Computed values

Crystal & Space group & Case & Functional & Remark & Result & experiment \\
\hline
UBiTe & P4/nmm & neutral interstitial H atom, supercell size: 24 atoms & HSEsol & - & total spin magnetic moment of the cell 21.77 μB; maximum local spin moment 2.706 μB & - \\
(001)-oriented VNbO$_{4}$ surface & C2/m & thickness t = 12.5 Å & AM05 & doubtful: it includes the strain energy of another functional's geometry & surface energy γ 0.77 J/m2 & - \\
(110)-oriented PbSn$_{2}$S$_{2}$Se surface & Cmc2$_{1}$ & thickness t = 11.3 Å & LDA & doubtful: it includes the strain energy of another functional's geometry & surface energy γ 0.24 J/m2 & - \\
(110)-oriented NbV$_{5}$W$_{4}$ surface & P4/mmm & thickness t = 6.5 Å & MS-B86bl & doubtful & DOS within ~0.2 eV of E$_{F}$ 1.111 states/eV per atom & - \\
Y$_{2}$Sc$_{3}$InN$_{6}$ & Pm & neutral Sc vacancy defect (site 1 of 3), supercell size: 24 atoms & PBEsol+SOC & doubtful: the moment doesn't fit the electron count, so bands are partly filled on this k-mesh & total spin magnetic moment of the cell 0.763 μB; maximum local spin moment 0.174 μB; maximum absolute local orbital moment 0.003 μB & - \\
Ti$_{4}$Fe$_{2}$As$_{3}$ & Amm2 & - & HSE06 & doubtful: it includes the strain energy of another functional's geometry & ΔH$_{f}$ -0.75 eV atom⁻¹ & - \\
(11-20)-oriented Y$_{4}$PtZn$_{2}$Al surface & R-3m & thickness t = 5.0 Å & r2SCAN+SOC & - & DOS within ~0.2 eV of E$_{F}$ 0.970 states/eV per atom & - \\
NaLaHf$_{2}$O$_{6}$ & Imm2 & neutral interstitial F atom, supercell size: 30 atoms & r2SCAN+D3(BJ) & - & total spin magnetic moment of the cell 1 μB; maximum local spin moment 0.505 μB & - \\
Na2AuCoO4 & Amm2 & (010) surface, 7.2 Å film & HSE06 & not the ground state & electron affinity χ 2.85 eV & - \\
CdZn$_{4}$S$_{4}$Se & I-4m2 & - & r2SCAN+D4 & - & harmonic average of the effective mass of holes over crystal directions 0.389 m0 & - \\
(010)-oriented BaAgCrTe$_{3}$ surface & P2$_{1}$/m & thickness t = 8.5 Å & HISS & doubtful: the k-points may have missed a band edge, or a crossing of bands & ionization potential 4.41 eV & - \\
Fe5CoSi2 & P-4m2 & Ni substituting for Co, 1 in 4 & r2SCAN+rVV10 & - & DOS within ~0.4 eV of E$_{F}$ 0.564 states/eV per atom; near-E$_{F}$ spin polarization -26.95 %; total spin magnetic moment of the cell 48.66 μB; maximum local spin moment 2.754 μB & - \\
(11-20)-oriented Ga$_{3}$Al$_{2}$P$_{4}$Sb surface & R3m & thickness t = 3.9 Å & HISS & - & electron affinity χ 3.49 eV & - \\
Rh$_{7}$Pt & Fm-3m & substitutional Co impurity at the Pt site, 1 out of 4 & GGA-PBEsol & - & energy of substitution 0.32 eV & - \\
Pt$_{2}$S$_{2}$SeTe & P3m1 & substitutional Sb impurity at the Te site (site 2 of 2), 1 out of 6 & r2SCAN+D3(BJ) & - & unit-cell edge length a 3.714 Å; c lattice constant 20.78 Å; average distance from the dopant site to its 3 nearest neighbors 2.603 Å; change in average atomic volume -0.722 % & - \\
(101)-oriented CaAu$_{4}$Ag$_{2}$ surface & I4/mmm & thickness t = 4.3 Å & GGA-PBEsol & - & E$_{vac}$ − E$_{F}$ 4.99 eV & - \\
(10-10)-oriented Cd$_{2}$ZnS$_{3}$ surface & P6$_{3}$mc & thickness t = 6.9 Å & GGA-PBEsol & - & ionization potential 5.85 eV & - \\
ZrSn$_{3}$S$_{6}$Te$_{2}$ & Cm & substitutional P impurity at the S site (site 2 of 4), 1 out of 12 & HSE06 & - & DOS within ~0.4 eV of E$_{F}$ 0.108 states/eV per atom & - \\
Zr2CuTe4 & Fd-3m & neutral Zr-on-Cu antisite, 28-atom cell & HSE03 & - & DOS within ~0.4 eV of E$_{F}$ 0.546 states/eV per atom & - \\
Hf2Zr2VS10 & C2/m & Ga substituting for Zr, 1 in 4 & r2SCAN+D3(BJ) & - & unit-cell edge length a 22.02 Å; lattice constant b 3.590 Å; c lattice constant 8.566 Å; average distance from the dopant site to its 6 nearest neighbors 2.634 Å; change in average atomic volume 0.784 % & - \\
(010)-oriented Ag$_{2}$Zn$_{2}$TeO$_{6}$ surface & C2/m & thickness t = 13.8 Å & N12-SX & - & electron affinity χ 3.40 eV & - \\
Fr2AsOF5 & I4mm & neutral Fr vacancy, 36-atom cell, from the pure elements & GGA-PBEsol & - & E$_{f}$ 4.95 eV & - \\
(100)-oriented Be$_{2}$SnGeP$_{4}$ surface & I-4 & thickness t = 5.3 Å & HSE06 & doubtful: the cells may differ in a second way, such as a distortion that only some of them made, so their differences needn't come from the stated change & ionization potential 5.15 eV & - \\
ScNbO4 & C2/c & (010) surface, 10.5 Å film & HSE06 & - & avg. NN distance r$_{NN}$ 1.909 Å; slab thickness d between the centres of the outermost atoms 9.953 Å; minimum interatomic distance 1.840 Å & - \\
Ca$_{3}$RhCu & P2$_{1}$/m & - & GGA-PBEsol & - & DOS within ~0.4 eV of E$_{F}$ 0.434 states/eV per atom & - \\
(100)-oriented Ni$_{4}$Zn surface & I4/m & thickness t = 8.3 Å & GGA-PBEsol & - & surface energy γ 2.53 J/m2 & - \\
Ca$_{6}$SeTe$_{2}$S$_{3}$ & C2 & - & SOGGA11 & - & average volume per atom 27.3 A^3/atom & - \\
InAl4PSb4 & I-4 & (100) surface, 19.2 Å film & r2SCAN+D3(BJ) & doubtful: it includes the strain energy of another functional's geometry & surface energy γ 1.15 J/m2 & - \\
(110)-oriented thortveitite-type calcium pyroarsenate surface & - & thickness t = 16.6 Å & HSE06 & doubtful: the cells may differ in a second way, such as a distortion that only some of them made, so their differences needn't come from the stated change & ionization potential 7.77 eV & - \\
URuGa & P-62m & - & BEEF-vdW & - & calculated band gap 0.00 eV & band gap 0 eV (ZrNiAl type, a metal, no gap) \\
Ta3W & - & (110) film, about 9 Å thick, with Mo for the outermost W & HISS & - & calculated band gap 0.00 eV & - \\
(11-20)-oriented Y$_{3}$PS$_{2}$ surface & P-3m1 & thickness t = 5.8 Å & GGA-PBEsol & - & DOS within ~0.2 eV of E$_{F}$ 0.353 states/eV per atom & - \\